{"formula": "N_O defect in a-In-Ga-Zn-O with a cation ratio of In:Ga:Zn = 2:3:1", "case": "mean over sites, Fermi level at the conduction band minimum, against ½N₂ and ½O₂", "xc": "HSE", "remark": "a learned potential made the glass; not checked against measurements, and a related check on crystals missed; a single hole may be bound too weakly", "E_f (q = 0) [eV]": 4.74}
{"formula": "Hf(MeCp)(NH) adsorbed on Hf/N-terminated HfN(100)", "xc": "rev-vdW-DF2", "remark": "this method missed its lab check", "E_form using solid Hf and CH₄, NH₃ and H₂ gases as references [eV]": 3.47}
{"formula": "an N vacancy near the interface of Si3N4 on Si(001)", "case": "2.4 Å into the amorphous Si3N4 from interface 1, at a site bonded to 3 Si, Fermi level at the VBM of Si, against N2 molecules", "xc": "HSE", "remark": "one site in one model; not checked against measurements", "E_f (q = 0) [eV]": 4.41, "E_f (q = -1) [eV]": 4.63}
{"formula": "V_O containing one H in amorphous In_1Ga_1Zn_4O_x", "case": "avg. of 3 sites, NN = 1 In + 3 Zn, εF at CBM, vs. 1/2 O₂ and 1/2 H₂", "xc": "HSE", "remark": "a learned potential made the glass; not checked against measurements; some of its traps are shallow in r2SCAN, and may ionise in a larger cell", "E_f (q = -1) [eV]": 4.45}
{"formula": "N₂ interstitial in amorphous In-Zn oxide with a cation ratio of In:Zn = 5:1", "case": "for EF at the CB minimum and a reservoir of N₂ gas, at the edge of a void where it settles at charge 0 as undissociated N₂, one N having zero metal coordination and its partner attached to In at 2.56 Å", "xc": "r²SCAN", "remark": "a learned potential made the glass; not checked against measurements; without dispersion; one site in one model", "E_f (q = 0) [eV]": 0.93}
{"formula": "adsorbed SiF₂I on Si–Ti-terminated C54-TiSi₂(131) (lattice constants ordered a < b < c)", "xc": "RPBE//rev-vdW-DF2", "remark": "the same calculation in rev-vdW-DF2 missed its lab check", "ΔEf [HF(g)/SiH₄(g)/HI(g)/H₂(g) reference] [eV]": -3.98}
{"formula": "Al(CH3)2 adsorbed on Al-terminated RuAl(100) precovered with 22.3 Ru per nm²", "case": "1.07 nm² cell", "xc": "r²SCAN+rVV10//rev-vdW-DF2", "remark": "the same calculation in rev-vdW-DF2 missed its lab check on clean surfaces; the program warned about an electronic state; an adsorbed state may be short-lived; the layer is metastable", "formation energy with Al(s), CH₄(g) and H₂(g) as reference states [eV]": -1.87, "shift in adsorption energy vs. the clean surface (positive if weaker) [eV]": -2.75}
{"formula": "CH₃O adsorbed on the Co/Si termination of CoSi(100)", "xc": "r²SCAN+rVV10//rev-vdW-DF2", "remark": "the same calculation in rev-vdW-DF2 missed its lab check; the energy of spin polarization is rev-vdW-DF2's; the slab's lower magnetic state isn't used", "formation energy relative to CH₄(g), H₂O(g) and H₂(g) [eV]": 0.12}
{"formula": "F_O defect in a-In-Ga-Zn-O with a cation ratio of In:Ga:Zn = 2:1:2", "case": "at an O site with original Zn–O bonds of 2.00 and 2.10 Å and In–O bonds of 2.15 and 2.18 Å, EF at the CBM, referenced to ½F₂ and ½O₂", "xc": "r²SCAN", "remark": "a learned potential made the glass; not checked against measurements; one site in one model", "E_f (q = +1) [eV]": -1.35}
{"formula": "CHOH adsorbed on Mo(111)", "xc": "r²SCAN+rVV10//rev-vdW-DF2", "remark": "the same calculation in rev-vdW-DF2 missed its lab check", "formation energy relative to CH₄(g), H₂O(g) and H₂(g) [eV]": 1.13}
{"formula": "Cl interstitial in amorphous In-Ga-Zn-O (In:Ga:Zn = 3:2:1)", "case": "relative to ½Cl₂ with EF at the conduction band minimum, for a site whose q = -1 configuration is chloride, Cl bridging Ga at 2.33 Å and In at 2.79 Å", "xc": "HSE", "remark": "a learned potential made the glass; not checked against measurements; one site in one model", "E_f (q = -1) [eV]": -1.08}
{"formula": "F on O's site in amorphous InGaZnO4", "case": "at an O site originally bonded to Ga at 1.82 Å, In at 2.10 Å, In at 2.11 Å, Fermi level at the conduction band minimum, against ½F2 and ½O2", "xc": "HISS", "remark": "a learned potential made the glass; not checked against measurements; one site in one model", "E_f (q = +1) [eV]": -0.80}
{"formula": "BC adsorbed on the Al/Ni termination of NiAl(110)", "xc": "optB88-vdW//rev-vdW-DF2", "remark": "the same calculation in rev-vdW-DF2 missed its lab check", "formation energy relative to BH₃(g), CH₄(g) and H₂(g) [eV]": 1.69}
{"formula": "H atom adsorbed on the Ir(111) surface", "xc": "optB88-vdW//rev-vdW-DF2", "remark": "the same calculation in rev-vdW-DF2 missed its lab check", "formation energy E_f with respect to gaseous H₂ [eV]": -0.47}
{"formula": "near-interface Si vacancy in a pseudomorphic Si₀.₇₅Ge₀.₂₅/Si(001) heterostructure", "case": "0.7 Å into the Si from interface 1, at a site bonded to 4 Si, Fermi level at the VBM of Si0.75Ge0.25, against Si", "xc": "HSE", "remark": "one site in one model; not checked against measurements", "E_f (q = -2) [eV]": 5.13}
{"formula": "N on O's site in amorphous In-Ga oxide (In:Ga = 1:2)", "case": "at an O site originally bonded to Ga at 1.93 Å, Ga at 1.95 Å, Ga at 1.97 Å, In at 2.15 Å, Fermi level at the conduction band minimum, against ½N2 and ½O2", "xc": "HSE06 (relaxed in HSE06)", "remark": "a learned potential made the glass; not checked against measurements, and a related check on crystals missed; one site in one model; may include the glass's own relaxation; includes a lasting rearrangement of the glass", "E_f (q = +1) [eV]": 5.48, "E_f (q = 0) [eV]": 4.65}